bare Cu(100), Al atom (in C2H6Al; bonded to 2 C, and to 4 Cu of the surface) of the adsorbed product of the step AlMe3 → AlMe2* + Me*, coverage 0.99 per nm²
functional: r2SCAN ΔSCF on r2SCAN+rVV10 geometries
remark: its lab check passed, but had no case like this; its calibration, in a metal, may not carry over; the product may have lower forms
Al 2p3/2 core-level binding energy relative to E$_{F}$ (calibrated against one experimental peak): 72.33 eV

aqueous cleavage of the In-O bond of In(OH)2(H2O)-OZn(OH)(H2O)2 (a cluster model of an oxide of In, Ga, Zn or Sn, such as IGZO or ITO) by water, 3 further explicit waters, in pure water, hydrolysis
functional: ωB97M-V/SMD//B3LYP-D4
remark: this method missed its lab check; includes the metal's uptake of water; the metal may hold too few waters; forms with a further bridge, which can be much lower, were left out
classical barrier height for In–O bond rupture relative to separated reactants: -35.5 kJ/mol
electronic energy of the exit-channel complex relative to the separated-reactant asymptote: -41.0 kJ/mol

homogeneous gas-phase protolytic reaction between MoO(OH)$_{3}$Cl and H$_{2}$O producing MoO(OH)$_{4}$ and HCl
functional: r2SCAN-D4//ωB97X-D3(BJ)
remark: the same calculation in ωB97M-V missed its lab check on transition metals' reaction enthalpies
Δ$_{r}$H(298 K): 30.9 kJ/mol

Mo(NH)I$_{3}$* → Mo(HI)NI$_{2}$* on the Mo/N-terminated β-Mo$_{2}$N(001) surface
functional: harmonic transition-state theory on rev-vdW-DF2
remark: this method missed its lab check on barriers; only an estimate, as no saddle converged
log10 k$_{r}$ (s⁻¹) for the reverse reaction at 300 °C: 8.7

amorphous In-Ga-Zn-O (In:Ga:Zn = 2:3:1), O atom (bonded to 3 In and 1 Ga; to 2 In and 1 Ga without the defect; 2.97 Å from the defect) at an O vacancy holding two H (charge 0; as two H on metals; the missing O was bonded to 2 In and 1 Ga; nearest metals Ga at 1.8 Å, In at 2.1 Å, In at 2.5 Å, Ga at 3.0 Å and Zn at 3.0 Å)
functional: r²SCAN
remark: not checked against measurements; a learned potential made the glass; with the core hole its sign may differ
initial-state O 1s core-level binding energy shift relative to the O average in the defect-free film: -0.17 eV
initial-state ΔBE(O 1s) vs. the same atom without the defect: 0.08 eV

N vacancy close to the GaN(0001)/Al$_{2}$SiO$_{5}$ interface, 0.8 Å into the GaN from interface 2, the N face, (000-1), of GaN against Al2SiO5, total charge +1, reaction: among the atoms of the N vacancy + H2, a step that breaks Ga-H and Si-H and forms Ga-H and Si-H
functional: r2SCAN + harmonic transition-state theory
remark: one path at one site in one model; a more direct path may be much lower; only H's modes are counted, with one too many at the saddle; no tunnelling; not checked against measurements
ratio of forward rate constants for H and D, k$_{f}$(H)/k$_{f}$(D), at 125 °C: 1.1
ratio of forward rate constants for H and D, k$_{f}$(H)/k$_{f}$(D), at 400 °C: 1.0
hydrogen-to-deuterium isotope effect on the backward reaction rate at 125 °C: 1.1
hydrogen-to-deuterium isotope effect on the backward reaction rate at 400 °C: 1.0

hydroxyl-covered monoclinic ZrO$_{2}$(-111) with 4.5 bridged OH groups per nm², band of the Hf-O stretch of O bonded to Hf and Zr (one mode per cell) at the reacting site before the step O-H* + O-HfCl3* → (O)2HfCl2* + HCl (earlier: HfCl4 binds at O-H and loses Cl as HCl), 1.3 nm² cell
functional: rev-vdW-DF2
bond length averaged over the stretching bonds: 1.903 Å

SiO$_{2}$ (amorphous, OH coverage 4.1 nm⁻²), reaction O-H* + SiH3(NiPr2) → O-SiH2(NiPr2)* + H2 (first ligand exchange), 1.45 nm² cell
functional: transition-state theory on HSE06-D3(BJ)//r2SCAN+rVV10 with a ωB97M-V cluster correction
remark: r2SCAN+rVV10 missed its lab check on barriers; one patch of a glass that a learned potential made
log10 k for the surface reaction of the adsorbed reactant (k in s⁻¹, 100 °C): -9.8
log10 k for the surface reaction of the adsorbed reactant (k in s⁻¹, 200 °C): -5.1
log10 k for the surface reaction of the adsorbed reactant (k in s⁻¹, 300 °C): -2.0
log10 k for the surface reaction of the adsorbed reactant (k in s⁻¹, 400 °C): 0.1

WO3 [P21/c], Se on O's site, on the 4e site with 2 W neighbours at a mean 1.97 Å, in the growth that favours it most, with chemical potentials relative to the elements of 0 eV for Se and -2.3 eV for O
functional: r2SCAN with HSE06 band edges
remark: a lower state may be missing; not converged with the cell's size; not checked against measurements
E$_{form}$ at the VBM (q = +3): -4.25 eV
E$_{form}$ at the VBM (q = +2): -2.69 eV

wurtzite AlN, Li on the Al site next to Zn on the Al site, in its lowest form at each charge
functional: r²SCAN
remark: the pair may not be bound; not checked against measurements
V$_{rel}$ (q = -2, E$_{F}$ = VBM): 7.5 Å3
relaxation volume in charge state -2 with the Fermi level at the conduction band minimum: -6.0 Å3
formation energy shift per percent of tensile biaxial (001) strain, q = -2, at E$_{F}$ = E$_{V}$: -407 meV/%
rate of change of the formation energy with uniaxial-stress tensile strain along [100], q = -2, Fermi energy at the valence band edge, lowest value over orientations: -147 meV/%
max. dE_f/dε over orientations (uniaxial stress ∥ [100], tensile ε > 0, q = -2, E$_{F}$ = E$_{VBM}$): -144 meV/%

SiBr$_{3}$(ads) → SiBr$_{2}$(ads) + Br(ads) on HfSi(210) (Si termination, b < c < a setting)
functional: harmonic transition-state theory on rev-vdW-DF2
remark: this method missed its lab check on barriers
log10 of the rate constant of the forward reaction in s⁻¹ at 200 °C: 12.0
log10 of the rate constant of the forward reaction in s⁻¹ at 300 °C: 12.1
log10 of the rate constant of the forward reaction in s⁻¹ at 400 °C: 12.2
log10(k$_{rev}$/s⁻¹) at 300 °C, per site at unit coverages: 8.0

hexagonal GaN, Re on the Ga site, charge +1, spin 1/2, about Cs symmetry, nucleus: N with 1 Re at 1.93 Å and 3 Ga at 1.98 to 2.00 Å, 1.93 Å from the atom with the most spin, mean of 2 alike
functional: r2SCAN on HSE06 geometries
remark: in a test radical the isotropic part was over 25% off the all-electron value
¹⁴N isotropic hyperfine coupling constant: 0.91 MHz
axial part b of the ¹⁴N hyperfine interaction (A∥ = a$_{iso}$ + 2b): 2.44 MHz